Computed values

Compound & Symmetry & System & Theory & Result \\
\hline
ordered Sn$_{0.5}$Ge$_{0.5}$Se & - & 2D sheet, uniaxial Δa/a$_{0}$ = +2% at fixed transverse dimensions, with a the shortest lattice vector & MACE-MPA-0 (machine-learned potential) & lowest zone-center optical phonon frequency (negative if imaginary) 54.89 cm⁻¹ \\
K$_{2}$PtH$_{6}$ & Fm-3m & - & DFT-PBEsol & lowest zone-center optical phonon frequency (negative if imaginary) 113.2 cm⁻¹; average high-frequency dielectric constant 2.896; mean long-wavelength refractive index 1.702; Δn (n$_{e}$ − n$_{o}$) 0.000 \\
Sr$_{2}$Ir$_{2}$O$_{5}$ & P4/mmm & - & MACE-MPA-0 (machine-learned potential) & lowest zone-center optical phonon frequency (negative if imaginary) -189.9 cm⁻¹ \\
Hf$_{4}$WN$_{5}$ & I4/mmm & - & PET-MAD-S 1.6 (machine-learned potential) & lowest zone-center optical phonon frequency (negative if imaginary) -125.9 cm⁻¹ \\